Calculated properties

Crystal  System  Theory  Remark  Result
reaction CH₂CH₂OH* + O* → CHCH₂OH* + OH* on the Ru(0001) surface  -  optB88-vdW//rev-vdW-DF2  not checked against measurements  reaction energy (each species adsorbed separately) 0.52 eV
SiClN(CH₃)₂(ads) → SiN(CH₃)₂(ads) + Cl(ads) on Si-terminated tetragonal WSi₂(112)  -  r²SCAN+rVV10//rev-vdW-DF2  not checked against measurements  reaction energy (each species adsorbed separately) -0.09 eV
a-Si₃N₄ surface bearing 4.3 NH₂ groups and 4.3 NH groups per nm²  reaction N-H* + SiH2I2 → N-SiH2I* + HI, 1.16 nm² cell  ωB97M-V//r²SCAN+rVV10  not checked against measurements; its edge-sharing tetrahedra may be unusually reactive; one patch of a glass that a learned potential made; the slab has a lower form  reaction energy (from the separated reactants to the separated products) -0.40 eV
Cu(111) (clean surface)  reaction RuCp2 → C10H9Ru* + H* (by C-H scission; RuCp2 = bis(cyclopentadienyl)ruthenium) at a full inhibitor layer of 3-hexyne (bound by hexyne → C6H9* + ½ H2; 2.7 per nm²), 1.48 nm² cell  optB88-vdW//r²SCAN+rVV10  not checked against measurements; the inhibitors move aside, over an unknown barrier  reaction energy (from the separated reactants to the adsorbed products) 0.60 eV
the reaction W(CH3C(CH2)(CH3)N)((CH3)3CN)* → W((CH3)3CN)* + CH3C(CH2)(CH3)N* on W(110)  -  optB88-vdW//rev-vdW-DF2  this method puts whole depositions too far uphill; a ligand is bound by another atom than usual; a bond is so stretched that an adsorbate may be little more than its pieces  reaction energy (each species adsorbed separately) -0.17 eV
(2×1) Si(100) with F on every dimer atom, one each  etch step (*Si)2SiF2 + H(g) → (*Si)SiHF2 + *Si• (H• breaking the Si-Si back bond; once the site has reacted with 1 F2), 1.18 nm² cell  r²SCAN+rVV10  not checked against measurements  reaction energy (from the separated reactants to the product) -1.29 eV
BH₂OH(a) → BH₂(a) + OH(a) on the molybdenum (321) surface  -  rev-vdW-DF2  not checked against measurements  reaction energy (each species adsorbed separately) -1.02 eV
CH₂C(C)CCH* ⟶ CH₂CC* + CHC* dissociation on the mixed Ru/Si-terminated (110) facet of RuSi (CsCl type)  -  rev-vdW-DF2  not checked against measurements  reaction energy (each species adsorbed separately) 0.23 eV